Computed values

PtSiS [R3], start: r²SCAN, carriers: electrons by G₀W₀@r2SCAN -> me* (G0W0, lightest direction) 0.59 m_0, maximum eigenvalue of the G0W0 electron effective mass tensor 0.72 m_0, assured conduction-band density of states effective mass in the G0W0 approximation 1.36 m_0, electron complexity factor (G0W0) 3, assured Fermi surface complexity factor for electrons from G0W0 3
Li₄HgP₂ [Cc], start: r²SCAN, carriers: electrons by G₀W₀@r2SCAN -> me* (G0W0, lightest direction) 0.26 m_0, maximum eigenvalue of the G0W0 electron effective mass tensor 2.21 m_0, assured conduction-band density of states effective mass in the G0W0 approximation 0.29 m_0, electron complexity factor (G0W0) 1.7, assured Fermi surface complexity factor for electrons from G0W0 0.9
Zn₃Be₂S₅ [Cm], start: r²SCAN, carriers: electrons by G₀W₀@r2SCAN -> me* (G0W0, lightest direction) 0.27 m_0, maximum eigenvalue of the G0W0 electron effective mass tensor 1.11 m_0, assured conduction-band density of states effective mass in the G0W0 approximation 0.47 m_0, electron complexity factor (G0W0) 1.2, assured Fermi surface complexity factor for electrons from G0W0 1.2